{"compound": "K₃H₂Cl", "space_group": "P3̄m1", "method": "PBEsol+D3(BJ)-ATM", "static dielectric constant": 6.3}
{"compound": "Li2InScSe3S", "space_group": "P1", "method": "DFT (r2SCAN)", "static dielectric constant": 8.0}
{"compound": "wolframite-type GaTaO₄", "system": "+1% uniaxial deformation along [100], cell otherwise fixed", "method": "DFT (r2SCAN)", "static dielectric constant": 21.9}
{"compound": "GaPbIO₆", "space_group": "P312", "method": "DFT (r2SCAN)", "static dielectric constant": 17.0}
{"compound": "Mg2SiTe3Se", "space_group": "Cm", "method": "DFT (r2SCAN)", "static dielectric constant": 7.8}
{"compound": "Ba₂H₃Br", "space_group": "P3̄m1", "system": "shear strain of +4.5% between the [112̄0] and [11̄00] directions", "method": "r2SCAN+D4", "static dielectric constant": 10.3}
{"compound": "AlP", "space_group": "P42/mnm", "expt.": "AlP (zincblende, F-43m): static permittivity 9.8 (298 K)", "method": "DFT-PBEsol", "static dielectric constant": 10.4}
{"compound": "hexagonal Ga2S3", "space_group": "P61", "system": "+1% biaxial strain in the (0001) plane", "expt.": "unstrained Ga2S3 (γ, F-43m): static permittivity 7.5 (298 K, infrared reflectivity)", "method": "DFT (r2SCAN)", "static dielectric constant": 9.3}
{"compound": "BaZrO₃", "space_group": "R3̄", "expt.": "BaZrO3 (Pm-3m): static permittivity 43 (ceramic, at 1 MHz)", "method": "DFT (r2SCAN)", "static dielectric constant": 15.1}
{"compound": "Ba₄SSe₃", "space_group": "Pmmm", "method": "DFT-PBEsol", "static dielectric constant": 14.4}
{"compound": "Mg₂Zn₂SSe₃", "space_group": "P3m1", "system": "-2% uniaxial deformation along [112̄0]", "method": "DFT-PBEsol", "static dielectric constant": 8.7}
{"compound": "MgZn5Se6", "space_group": "P3m1", "method": "DFT (r2SCAN)", "static dielectric constant": 8.9}
{"compound": "RbK₂AgO₂", "space_group": "I4/mmm", "method": "DFT-PBEsol", "static dielectric constant": 10.3}
{"compound": "SrGeF₆", "space_group": "Fm3̄m", "method": "DFT-PBEsol", "static dielectric constant": 4.5}
{"compound": "K₂PtS₂", "space_group": "Cmc2₁", "system": "at 4 gigapascals", "method": "DFT-PBEsol", "static dielectric constant": 8.1}
{"compound": "CdZn5STe5", "space_group": "Cm", "method": "DFT-PBEsol", "remark": "doubtful", "static dielectric constant": 11.3}
{"compound": "Zn₃MoO₆", "space_group": "R3", "system": "(0001) biaxial strain, ε = -1%", "method": "DFT-PBEsol", "static dielectric constant": 28.3}
{"compound": "NaCd₂InSe₃S", "space_group": "Cm", "system": "using the NaCd₂GaSe₃S cell parameters", "method": "DFT-PBEsol", "remark": "doubtful", "static dielectric constant": 9.4}
{"compound": "Li3PS4", "space_group": "I-42m", "system": "on the lattice of Li3PSe4", "method": "DFT-PBEsol", "static dielectric constant": 17.4}
{"compound": "Sr₂Ca₂Mg₂AsP₃", "space_group": "Cm", "method": "DFT (r2SCAN)", "static dielectric constant": 15.1}
{"compound": "Ba₂MgSb₂", "space_group": "Cmc2₁", "method": "DFT-PBEsol", "remark": "doubtful", "static dielectric constant": 17.0}
{"compound": "CaNb₂O₆", "space_group": "C2/m", "system": "(001) biaxial strain, ε = +0.5%", "expt.": "unstrained CaNb2O6 (Pbcn): static permittivity 22.8 (298 K, component 11, at 5-500 kHz)", "method": "DFT-PBEsol", "static dielectric constant": 16.7}
{"compound": "Cd₂Be₂S₃Se", "space_group": "Pmm2", "method": "DFT (r2SCAN)", "static dielectric constant": 9.2}
{"compound": "CsKSeS", "space_group": "P3m1", "method": "DFT-PBEsol", "static dielectric constant": 6.3}
{"compound": "RbSrTlCl₆", "space_group": "P312", "system": "using the CsSrTlCl₆ cell parameters", "method": "DFT (r2SCAN)", "static dielectric constant": 7.0}
{"compound": "LiTaF₆", "space_group": "Fm3̄m", "method": "DFT-PBEsol", "static dielectric constant": 6.0}
{"compound": "Cs₂TiCl₆", "space_group": "Fm3̄m", "method": "DFT (r2SCAN)", "static dielectric constant": 6.0}
{"compound": "RbO₂Cl", "space_group": "Cmcm", "system": "(001) biaxial strain, ε = +1%", "method": "DFT-PBEsol", "static dielectric constant": 6.8}
{"compound": "Ba₄Hf₃SnO₁₂", "space_group": "P4/mmm", "method": "DFT-PBEsol", "static dielectric constant": 37.8}
{"compound": "LaLuY2O6", "space_group": "Pm", "system": "+1% uniaxial strain along [100]", "method": "DFT-PBEsol", "static dielectric constant": 21.1}
{"compound": "Sr₂HfZr₂O₈", "space_group": "C2/m", "method": "DFT-PBEsol", "static dielectric constant": 16.0}
{"compound": "KClF6", "space_group": "R-3", "system": "+1.5% uniaxial strain along [11-20]", "method": "DFT-PBEsol", "static dielectric constant": 14.2}